First-principles data

Gd16Ir4In4O in No. 216; r2SCAN meta-GGA; minimum Gd–O interatomic distance 2.52 Å; minimum Gd–Ir interatomic distance 2.83 Å; closest In–In contact distance 3.17 Å
V2Pd9Te in No. 123; r2SCAN meta-GGA; minimum V–Pd interatomic distance 2.70 Å; closest Pd–Pd contact distance 2.73 Å; minimum Pd–Te interatomic distance 2.77 Å
C2H10ClFeN6O3S2 in No. 2; r2SCAN+rVV10; minimum H–Cl interatomic distance 2.19 Å
La3Ga2AlO9 in No. 164; r2SCAN meta-GGA; minimum Al–O interatomic distance 1.88 Å; minimum Ga–O interatomic distance 1.94 Å; minimum La–O interatomic distance 2.72 Å
C12H8CdN4O2 in No. 14; r2SCAN+rVV10; minimum C–H interatomic distance 1.08 Å; minimum C–O interatomic distance 1.27 Å; minimum C–N interatomic distance 1.33 Å; closest C–C contact distance 1.38 Å; minimum Cd–N interatomic distance 2.30 Å
C7H14F3O3STe2 in No. 2; r2SCAN+rVV10; minimum C–H interatomic distance 1.09 Å; minimum C–F interatomic distance 1.34 Å; minimum O–S interatomic distance 1.45 Å; minimum C–Te interatomic distance 2.16 Å
BaPt2Zn3 in No. 12; r2SCAN meta-GGA; minimum Pt–Zn interatomic distance 2.50 Å; minimum Ba–Pt interatomic distance 3.31 Å
Ba10N5IBr4 in No. 166; r2SCAN+rVV10; minimum Ba–N interatomic distance 2.79 Å; minimum Ba–Br interatomic distance 3.43 Å; minimum Ba–I interatomic distance 3.61 Å
Li2PbTcCl8 in No. 2; r2SCAN+rVV10; minimum Li–Cl interatomic distance 2.34 Å; minimum Tc–Cl interatomic distance 2.34 Å; minimum Pb–Cl interatomic distance 2.83 Å
HfMn6Ga6 in No. 44; r2SCAN meta-GGA; closest Mn–Mn contact distance 2.51 Å; minimum Mn–Ga interatomic distance 2.55 Å; minimum Hf–Ga interatomic distance 2.88 Å
La3Cu4P4F2 in No. 139; r2SCAN meta-GGA; minimum Cu–P interatomic distance 2.34 Å; minimum La–F interatomic distance 2.56 Å; minimum La–P interatomic distance 3.03 Å
La3CuGa in P21/m; r2SCAN meta-GGA; minimum La–Cu interatomic distance 3.03 Å; minimum La–Ga interatomic distance 3.14 Å
TbPdGa2 in Cmcm; r2SCAN meta-GGA; closest Ga–Ga contact distance 2.57 Å; minimum Pd–Ga interatomic distance 2.66 Å; minimum Tb–Pd interatomic distance 2.93 Å
Ag4B9Se9 in P-1; r2SCAN meta-GGA; closest B–B contact distance 1.76 Å; minimum B–Se interatomic distance 1.93 Å; minimum Ag–B interatomic distance 2.40 Å; minimum Ag–Se interatomic distance 2.58 Å
Co7(HPO4)4(PO4)2 in No. 2; r2SCAN+U; minimum H–O interatomic distance 1.02 Å; minimum P–O interatomic distance 1.52 Å; minimum Co–O interatomic distance 2.02 Å
SrCaNiF6 in No. 163; r2SCAN+U; minimum Ni–F interatomic distance 2.02 Å; minimum Ca–F interatomic distance 2.24 Å; minimum Sr–F interatomic distance 2.44 Å
AgRuCl6 in R-3; r2SCAN meta-GGA; minimum Ru–Cl interatomic distance 2.31 Å; minimum Ag–Cl interatomic distance 2.67 Å
KAtBr2 in R-3m; r2SCAN+rVV10; minimum At–Br interatomic distance 2.79 Å; minimum K–Br interatomic distance 3.25 Å
CsK2BSe3 in No. 59; r2SCAN+rVV10; minimum B–Se interatomic distance 1.95 Å; minimum K–Se interatomic distance 3.17 Å; minimum Cs–Se interatomic distance 3.74 Å
Sc4Ir3Pd in P4/mmm; r2SCAN meta-GGA; minimum Sc–Ir interatomic distance 2.79 Å; minimum Sc–Pd interatomic distance 2.81 Å
Ca2Mg3Pt2Ga in Cm; r2SCAN meta-GGA; minimum Pt–Ga interatomic distance 2.62 Å; minimum Mg–Pt interatomic distance 2.66 Å; minimum Ca–Pt interatomic distance 2.93 Å
V3Rh2Ir in Ima2; r2SCAN meta-GGA; minimum V–Rh interatomic distance 2.47 Å; minimum V–Ir interatomic distance 2.53 Å; closest V–V contact distance 2.56 Å
Tl3PaGe2Te6 in No. 12; r2SCAN+rVV10; minimum Ge–Te interatomic distance 3.00 Å; minimum Pa–Te interatomic distance 3.00 Å; minimum Tl–Te interatomic distance 3.41 Å
La7Bi3N2 in No. 139; r2SCAN+rVV10; minimum La–N interatomic distance 2.41 Å; minimum La–Bi interatomic distance 3.42 Å